Computed values

With r²SCAN, we obtain for monoclinic Sn$_2$IrSr [P2$_1$/m] a unscreened plasma energy of free electrons of 4.31 eV, a least unscreened plasma energy over polarisations of 3.30 eV, a lowest plasmon of 12.44 eV, a plasmonic quality −ε1/ε2 at 633 nm of 0.25, a sunlight absorbed by an opaque piece of 45 % and a daylight through a 10 nm film of 41 %.